First-principles data

The reaction [C4H7O2]* + MoO2Cl2 → Cl* + [C4H7O2]MoO2Cl at a full inhibitor layer of butanoic acid (bound by nPrCOOH + OH* → C4H7O2* + H2O; 3.4 per nm²), less one molecule per cell, on a-SiO2 (4.1 OH/nm²) (surface cell area 1.45 nm²) was studied in HSE06-D3(BJ)//r²SCAN+rVV10 (remark: not checked against measurements; from a constrained structure, not a true saddle; one patch of a glass that a learned potential made; the slab has a lower form), where its ΔE‡ relative to the separated reactants equals 0.72 eV and its activation barrier from the adsorbed state equals 1.51 eV.

Within HSE06-D3(BJ)//r²SCAN+rVV10, the reaction [C4H10O3P]* + Mo(CO)6 → [C4H10O3P]Mo(CO)5* + CO at a full inhibitor layer of butylphosphonic acid (bound by BuPO3H2 + OH* → PC4H10O3* + H2O; 5.4 per nm²) on a-Al2O3 (7.2 OH/nm²) (surface cell area 1.11 nm²) (remark: not checked against measurements; a higher saddle may lie on the way; from a constrained structure, not a true saddle; one patch of a glass that a learned potential made; the constraint may raise the top; the reference layer relaxed to a lower form; the slab has a lower form) is found to have a ΔE‡ relative to the separated reactants of 2.03 eV and an activation barrier from the adsorbed state of 2.52 eV.

The reaction [C5H7O2]* + Ru(EtCp)(NC4H4) → EtCp* + [C5H7O2]Ru(NC4H4) (Ru(EtCp)(NC4H4) = (ethylcyclopentadienyl)(pyrrolyl)ruthenium) at a full inhibitor layer of acetylacetone (enol) (bound by Hacac + NH2* → C5H7O2* + NH3; 3.4 per nm²) on amorphous Si3N4 with surface densities of 4.3 NH2 and 4.3 NH per nm² (surface cell area 1.16 nm²) was studied in ωB97M-V//r²SCAN+rVV10 (remark: not checked against measurements; from a constrained structure, not a true saddle; its edge-sharing tetrahedra may be unusually reactive; one patch of a glass that a learned potential made; the slab has a lower form), where its ΔE‡ relative to the separated reactants equals 6.98 eV and its activation barrier from the adsorbed state equals 7.81 eV.

The reaction Hf(NMe2)4 → Hf(NMe2)3* + NMe2* (Hf(NMe2)4 = tetrakis(dimethylamido)hafnium) at a full inhibitor layer of methanesulfonic acid (bound by MeSO3H → CH3SO3* + ½ H2; 6.1 per nm²) on W (110), bare (surface cell area 1.48 nm²) was studied in r²SCAN+rVV10 (remark: not checked against measurements; an inhibitor lifts off the surface, over an unknown barrier; from a constrained structure, not a true saddle; includes a rearrangement of the surface; the inhibitors move aside, over an unknown barrier), where its ΔE‡ relative to the separated reactants equals 3.09 eV, its activation barrier from the adsorbed state equals 3.89 eV and its transition-state destabilization by the inhibitor (positive if raised), inhibited minus uninhibited surface at their respective best sites equals 6.68 eV.

The reaction Ru(EtCp)2 → C14H17Ru* + H* (by C-H scission; Ru(EtCp)2 = bis(ethylcyclopentadienyl)ruthenium) at a full inhibitor layer of hexanethiol (bound by HexSH → C6H13S* + ½ H2; 5.7 per nm²) on Ru (0001), bare (surface cell area 1.57 nm²) was studied in rev-vdW-DF2//r²SCAN+rVV10 (remark: not checked against measurements; a structure isn't fully relaxed; from a constrained structure, not a true saddle; the inhibitors move aside, over an unknown barrier), where its ΔE‡ relative to the separated reactants equals 6.50 eV, its activation barrier from the adsorbed state equals 6.85 eV and its transition-state destabilization by the inhibitor (positive if raised), inhibited minus uninhibited surface at their respective best sites equals 8.33 eV.